Calculated properties

r²SCAN+rVV10 gives C15H15BF4N2 (P21) an electron effective mass m* of 6.50 m_0.